First-principles data

Crystal & Symmetry & Case & Method & Calculated electronic band gap [eV] \\
\hline
Ta2MoSi2C5 & P3m1 & P3m1 order with 43% unlike pairs & DFT-HSE06 & 0.00 \\
Ga1 Pt6 Sc1 & P4/mmm & - & DFT-r2SCAN & 0.00 \\
C$_{14}$H$_{16}$Cu$_2$N$_8$S$_4$ & P$\bar{1}$ & at 1 gigapascals & rVV10 & 0.30 \\
C$_4$H$_{15}$B$_{11}$Br$_6$Ge & P$\bar{1}$ & - & HSE06+D3 & 4.95 \\
Au1 Cs2 H5 & I4mm & - & PBEsol+D4 & 1.23 \\
C3H9ClSi & P21/m & at 8 GPa & TM & 6.16 \\
Co4 Ge6 Ta1 & I$\bar{4}$2m & - & DFT-HSE06 & 0.00 \\
C6H8FNO2 & P41 & - & DFT-PBEsol & 5.30 \\